First-principles data

Compound	Symmetry	Case	Method	γ_surf [J/m²]
CdBeTe2	#26	(010) face, terminated by Te over Be	r2SCAN+rVV10	0.41
Ba2PtZn2	#12	(100) face, terminated by Ba over Zn	r2SCAN	0.56
C20H28CoNa2O26	#2	(111) face, terminated by HO3 over CH5O	r2SCAN+U+rVV10	0.20
GdSnO	#129	(101) face, terminated by Sn over O	r2SCAN	0.81
DyPtP	#187	(0001) face, terminated by a half layer of Dy over PtP	r2SCAN	1.70
CsSmS2	#166	(10-11) face, terminated by a half layer of Cs over S	r2SCAN+rVV10	0.62
cesium nonachlorodithallate(III)	#167	(01-12) face, terminated by a half layer of Cl over Cs	r2SCAN+rVV10	0.19
Pd5TlAs	#123	(101) face, terminated by a half layer of Pd over Pd and Pd	r2SCAN	1.26
Fe3(PO4)2·8H2O	C2/m	(010) surface, ending in 2 H over 2 O and 2 H	r2SCAN+U+rVV10	0.33
SrNiC2	#38	(100) face, terminated by a half layer of Sr over NiC2	r2SCAN	1.24
C15 ZrZn2	-	(110) face, terminated by a half layer of Zn over ZrZn	r2SCAN	1.74
CrGa4	#229	(100) face, terminated by a half layer of Cr over 4 Ga	r2SCAN	1.85
Mg8ZnN6	#193	(11-20) face, terminated by Mg6N3 over Mg4Zn2N6	r2SCAN	1.41
Y6Co2Zn	#71	(011) face, terminated by a half layer of Zn over Y	r2SCAN	1.11
BaNi2S4	#11	(001) face, terminated by Ba (out of BaS) over S (out of BaS) and S	r2SCAN	0.64
AgBi3O6	#10	(10-1) face, terminated by a half layer of Bi over 2 O	r2SCAN	0.38
anti-K2NiF4-type K4OBr2	-	(110) face, terminated by a half layer of K over K2OBr2	r2SCAN+rVV10	0.29
CuAl	#62	(001) face, terminated by CuAl over CuAl	r2SCAN	1.29
CaPtSn	#62	(101) face, terminated by Ca over Pt, Ca and Sn	r2SCAN	0.83
SrBiO3	#14	(10-1) face, terminated by O over O and O	r2SCAN	0.75
Au4Al	#198	(110) face, terminated by Au over Au, Au, Au and AuAl	r2SCAN	0.97
ScFe2Si2	Pbcm	(100) surface, ending in Si over Fe	r2SCAN	2.28
manganese(III) sulfide	#148	(11-26) face, terminated by 3 S over 4 Mn	r2SCAN	0.37
high-pressure clinoenstatite (MgSiO3)	C2/c	(110) surface, ending in O over Mg	r2SCAN	1.11